Simulation summary

According to r2SCAN, MgSrAsH [P4/nmm] has a heat of formation of -1.0 eV per atom.
At the r2SCAN level, NiCoAs2 [P-3m1] shows a heat of formation of -0.2 eV per atom.